Calculated properties

| Crystal | Symmetry | Case | Theory | Result |
|---|---|---|---|---|
| Ag2 F5 In1 | Cmcm, no. 63 | +0.5% (010) biaxial strain | GW (G₀W₀@HSE06) | computed smallest direct gap 4.724 eV |
| Cu2 Ge1 S1 Se2 | Cmc21, no. 36 | +1.12% [100]/[010] shear strain | hybrid DFT (HSE06) | computed smallest direct gap 1.150 eV; energy relative to the unstrained cell 0.246 meV/atom; shear stress 0.328 GPa |
| Rb1 S4 Sc2 Tl1 | P-6m2, no. 187 | - | DFT (LDA) | computed smallest direct gap 1.886 eV |
| Al2 Ba1 O6 Zr1 | P4/mmm, no. 123 | - | GW (G₀W₀@r2SCAN) | computed smallest direct gap 3.610 eV |
| C8H6N2S6 | P21/c | at 2 GPa | HSE12s | computed smallest direct gap 1.160 eV |
| CsCuSe | P63/mmc | - | TASK | computed smallest direct gap 1.427 eV |
| As1 F5 Fr2 O1 | I4mm, no. 107 | uniaxially strained by -2.4% along [110] | hybrid DFT (HSE06) | computed smallest direct gap 5.268 eV |
| ZnWO4 | P2/c | +2% uniaxial strain along [001] | hybrid DFT (HSE06) | computed smallest direct gap 4.464 eV; energy relative to the unstrained cell 2.887 meV/atom; uniaxial stress, positive in tension 4.157 GPa |